Simulation summary

formula & space group & case & method & remark & result \\
\hline
H$_3$O⁺-assisted hydrolysis of WO$_2$(OH)–OWO$_2$OH (a cluster mimicking WO$_3$) at the W–O bond in water & - & 1 extra explicit H2O, 1 M etchant, hydrolysis & PBE0-D3(BJ)/SMD//B3LYP-D4 & this method missed its lab check; includes the metal's uptake of water; the metal may hold too few waters; with so few waters the separated reactants lie too high, so the etchant seems too reactive; forms with a further bridge, which can be much lower, were left out & Gibbs energy of the reactant complex relative to the separated reactants (25 °C) 13.0 kJ/mol; Gibbs energy of the product complex relative to the separated reactants (25 °C) 35.3 kJ/mol \\
a free-standing (001) film of 10 cation layers cut from rutile (P42/mnm) SnO2 & - & with 1 HF taken up on each face per 23 Å² cell & r2SCAN+rVV10 & not checked against measurements; sensitive to the arrangement of H & mean bond length of F bound to 1 cation (at the face with the higher vacuum level) 1.91 Å; mean Bader charge of F bound to 1 cation (at the face with the higher vacuum level) -0.69 e; mean bond length of O bound to 2 cations (at the face with the higher vacuum level) 1.97 Å; mean Bader charge of O bound to 2 cations (at the face with the higher vacuum level) -1.24 e; mean bond length of OH bound to 2 cations (at the face with the higher vacuum level) 2.10 Å; mean Bader charge of OH bound to 2 cations (at the face with the higher vacuum level) -0.63 e \\
gas-phase ligand exchange YCp3 + AlCl3 → YCp2Cl + AlCpCl2 & - & - & collision theory for hard spheres 5 Å across & not checked against measurements; no saddle was found, and the real rate may be far lower; the pair may be trapped as a complex & log10 of an upper bound on the rate constant in cm³ molecule⁻¹ s⁻¹ (100 °C, high-pressure limit) -9.6; log10 of an upper bound on the rate constant in cm³ molecule⁻¹ s⁻¹ (200 °C, high-pressure limit) -9.6; log10 of an upper bound on the rate constant in cm³ molecule⁻¹ s⁻¹ (300 °C, high-pressure limit) -9.5; log10 of an upper bound on the rate constant in cm³ molecule⁻¹ s⁻¹ (400 °C, high-pressure limit) -9.5 \\
trivanadium silicide & Pm$\bar{3}$n & randomly placed V atoms on Si sites, concentration 25% on the silicon sublattice, 6.2 per 100 sites overall & DFT-PBEsol & - & root-mean-square displacement of the atoms from their lattice sites 0.02 Å; largest principal strain against the perfect crystal at equal volume (in any cell, uncertain by up to 2 points) 0.1 % \\
θ-aluminum oxide & C2/m & aluminum vacancy defect, 4-fold O-coordinated Al site, mean distance 1.77 Å, total magnetic moment 3 μB for q = 0 and 2 μB for q = -1 & DFT (r2SCAN) & the spin is unsure; such energies were too low in their lab check & vertical emission energy if radiative (electron capture at charge 0) 4.09 eV; vertical photoionization energy (hole release from charge 0) 1.48 eV \\
elementary step HCOOH* → HCO* + OH* over Ru(10$\bar{1}$5) at a PhEt precoverage of 1.8 per nm² & - & 1.69 nm² cell, PhEt: ethylbenzene & r2SCAN+rVV10//rev-vdW-DF2 & not checked against measurements; an adsorbed state may be short-lived & reaction energy (each species adsorbed separately) -0.79 eV \\
B-niobium(V) oxide & C2/c & chromium interstitial & G0W0 from r2SCAN + r2SCAN relaxation energies & a lower state may be missing; less sure for a partly filled d or f shell; an unsure finite-size correction; the host's gap is unsure; not converged with the cell's size; not checked against measurements & transition level above valence band (+6/+5) 0.67 eV \\
zinc blende GaN with Mg on 8.33% of the cation sites and Ge on 8.33% of the cation sites & - & stress-free, one quasi-random Ga40Mg4Ge4N48 cell & r2SCAN+rVV10 & - & mean Bader charge of Ga 1.65 e; mean Bader charge of Ge 2.05 e; mean Bader charge of Mg 1.69 e; mean Bader charge of N -1.69 e \\
Rh(acac)3* → Rh(CH$_3$C(O)CHC(CH$_2$)O)(acac)2* + H* on CO-modified Rh(211) (CO coverage 5.6 nm⁻²) & - & 1.78 nm² cell, acac: acetylacetonate & RPBE//rev-vdW-DF2 & any barrier to entering the layer is left out & energy of the transition state relative to the gas-phase reactant 2.40 eV \\
Mn_4/ZnO(10$\bar{1}$0) (wurtzite, bare surface) & - & best structure from the search, no reaction with the substrate & DFT-PBEsol & the same calculation in r2SCAN+rVV10 missed its lab check; the intact adatom is only metastable; rests on an intact structure that is metastable against reacting with the surface & binding energy per atom against isolated adatoms (positive if bound) 0.24 eV; energy to detach one atom as an isolated adatom 0.65 eV \\
amorphous Si2N2O with 1.7 NH2, 3.4 OH and 3.4 NH per nm² & - & etch step (*NH)2(*O)Si(OH) + HF(g) → (*NH)2SiF(OH) + *OH (HF breaking the Si-O back bond, with a neighbouring group of the surface as the proton's relay), at the Si that starts bonded to O at 1.62, O at 1.66, N at 1.70 and N at 1.73 Å, whose 1.66 Å bond breaks, 1.18 nm² cell & HSE06-D3(BJ)//r2SCAN+rVV10 & r2SCAN+rVV10 missed its lab check on barriers; a higher saddle may lie on the way; its edge-sharing tetrahedra may be unusually reactive; one patch of a glass that a learned potential made; one site of one small amorphous model; the saddle covers only a later part of the step; the surface is metastable, as it has a lower form & activation barrier (from the adsorbed state) 2.75 eV \\
protolysis reaction Al(CH$_3$)$_2$Cl(g) + HN(CH$_3$)$_2$(g) → Al(N(CH$_3$)$_2$)(CH$_3$)Cl(g) + CH$_4$(g) & - & - & transition-state theory with Eckart tunneling on CCSD(T)//ωB97X-D3(BJ) & the same calculation in ωB97M-V missed its lab check on rates & log10 of the rate constant in cm³ molecule⁻¹ s⁻¹ (100 °C, high-pressure limit) -16.3; log10 of the rate constant in cm³ molecule⁻¹ s⁻¹ (200 °C, high-pressure limit) -16.0; log10 of the rate constant in cm³ molecule⁻¹ s⁻¹ (300 °C, high-pressure limit) -15.7; log10 of the rate constant in cm³ molecule⁻¹ s⁻¹ (400 °C, high-pressure limit) -15.5 \\